Calculated properties

cubic CuAg2Sn intermetallic (Fm-3m)
functional: PET-MAD-S 1.6 (machine-learned potential)
elastic constant C11: 77.40 GPa
elastic constant C12: 89.81 GPa
elastic constant C44: 36.47 GPa

antifluorite K2S
functional: PBEsol
lowest optical phonon at the zone centre (negative if imaginary): 128.5 cm⁻¹
mean lattice thermal conductivity at 300 K: 3.887 W/(m K)
mean lattice thermal conductivity at 300 K with a single isotope of each element: 3.915 W/(m K)

rhombohedral KO3Br (R3m)
functional: PBEsol
remark: without LO-TO splitting
highest zone-center phonon: 770 cm⁻¹

trigonal WSi3C4 (P3m1)
functional: PET-OMAD-S (machine-learned potential)
formation energy: 0.03 eV per atom

tetragonal Ta2CuAl5 intermetallic (P4/mmm)
functional: r2SCAN
density of states within about 0.2 eV of the Fermi level: 0.481 states/eV per atom

rocksalt ZrC
functional: PBEsol
lattice constant a: 4.669 Å
density: 6.737 g/cm³
mean distance to the nearest neighbour: 2.334 Å
shortest distance from C to its first shell of neighbours: 2.334 Å
longest distance from C to its first shell of neighbours: 2.334 Å
experimental value: a = 4.69 Å (face-centred cubic), density 6.66 g/cm³ (face-centred cubic, theoretical (full) density)

tetragonal Ga2BAs2Sb (I-4m2)
functional: PET-OMAD-S (machine-learned potential)
remark: without LO-TO splitting
highest zone-center phonon: 557 cm⁻¹

IrRhAl2 (P4/mmm), 1 + 1 superlattice
functional: r2SCAN
bulk modulus: 232 GPa